formula; case; method; remark; result
clean (101)-oriented anatase-type TiO₂ surface; "surface O atom (bonded to 2 Ti, and to Al of the adsorbate; 0.1 Å above the adsorbate-free surface's top heavy atom) beside intact adsorbed AlMe3, at a coverage of 0.86/nm²"; r2SCAN on r2SCAN+rVV10 geometries; -; "ground-state q_Bader(O) -1.30 e; net Bader charge of the core-ionized oxygen atom, core-hole charge included -0.82 e"
amorphous multicomponent oxide with In, Ga and Zn cations in a mole ratio of 2:1:2; "O atom (neighbours Ga at 1.84 Å (which has 4 O), In at 2.13 Å (4 O), In at 2.19 Å (6 O); 3.82 Å from the defect) at an O vacancy holding one H (charge 0; as H on metal; the missing O was bonded to 2 In and 1 Zn; nearest metals Zn at 1.8 Å, In at 2.2 Å, In at 2.3 Å, Zn at 2.9 Å and Ga at 3.5 Å)"; LAK on r2SCAN geometries; "a learned potential made the glass; it may ionize in a larger cell; this form is never the stable one in HSE06"; "atomic s spin population ρ_s in the PAW sphere 0.010 electrons; p component of the local spin magnetization in the PAW sphere 0.064 electrons"
amorphous In-Ga-Zn oxide (In:Ga:Zn = 2:1:1); random atom, defect-free; HSE06 ΔSCF on r2SCAN geometries; "not checked against measurements; a learned potential made the glass"; "site-averaged oxygen 1s core-electron binding energy shift (ΔCEBE) for the 7 sites bonded to 3 indium and 1 gallium atoms, relative to the oxygen mean in the defect-free film 0.17 eV; mean O 1s binding energy of the 7 sites bound to 4 In minus that of all O atoms in the defect-free film -0.19 eV; O 1s core-level shift (CLS) averaged over the 4 sites with 1 In, 2 Ga and 1 Zn as bonded neighbours, referenced to the mean O binding energy in the defect-free film 0.61 eV"
hydroxylated monoclinic ZrO₂(-111), with 2.3 terminal OH, 2.3 bridging OH and 2.3 H₂O per nm²; "reaction O-H* + Si2Cl6 → O-Si(SiCl3)Cl2* + HCl (first ligand exchange; SiCl3 = trichlorosilyl), periodic cell with a 1.33 nm² cross section"; rev-vdW-DF2//r2SCAN+rVV10; "r2SCAN+rVV10 missed its lab check on barriers; a higher saddle may lie on the way; other bonds change too; the saddle covers only a later part of the step"; "barrier height relative to the starting point of the path 0.28 eV; barrier height measured from the separated reactants -1.07 eV; largest energy rise from any state to any later state along the reaction coordinate, including product desorption 0.72 eV"